Calculated properties

The band of the bend of H bonded to Ge and Si (the higher in wavenumber of 2 such; one mode per cell) at the reacting site after the step H* + H* → H2(g) (with both atoms from the first of two neighbouring top atoms that aren't dimerised (SiH-H and GeH-H); each site atom also has an outer H) on H-capped (001) face of silicon with 2×1 periodicity (supercell cross-section 2.4 nm²) was studied in rev-vdW-DF2 (remark: the product may have lower forms), where its wave number (harmonic) equals 695 cm^-1.

The band of the antisymmetric C-H stretch of CH2 bonded to two C (one mode per cell) at the reacting site after the step O-H* + Ru(EtCp)(dmpd) → O-Ru(EtCp)* + Hdmpd (dmpd = 2,4-dimethylpentadienyl) on α-cristobalite SiO2(101) with 4.9 single silanols per nm² (1.6 nm² cell) was studied in rev-vdW-DF2 (remark: such values missed their lab check in r2SCAN+rVV10; the product may have lower forms), where its wave number (harmonic) equals 2939 cm^-1.